Computed values

compound	case	theory	remark	vertical charge transition level (charge +1 to 0) above the valence-band maximum of 4H-SiC [eV]	energy gained by relaxing the defect in charge state 0 from the geometry of charge state +1 [eV]	vertical charge transition level (charge 0 to +1) above the valence-band maximum of 4H-SiC [eV]	energy gained by relaxing the defect in charge state +1 from the geometry of charge state 0 [eV]	configuration coordinate displacement ΔQ for the +1/0 transition [amu^½ Å]
C interstitial near the SiO₂/4H-SiC(1-100) interface	1.1 Å into the amorphous SiO2 from interface 1, bonded to 1 C + 1 O at charge +2, bonded to 1 O + 2 Si at charge -2	HSE06 hybrid DFT	one site in one model; this method missed its lab check	2.06	0.62	0.78	0.66	2.1